Simulation summary

## La2Sc2Ge2N (space group I4/mmm), (100) surface, 10.9 Å film
DFT (PBEsol) results
surface energy γ: 1.43 J m⁻²